Calculated properties

Crystal	Symmetry	Method	Absorptive part ε_2 of the interband dielectric function averaged from 800 to 2500 nm
Y2RhAgC	P4/mmm	DFT (r2SCAN)	22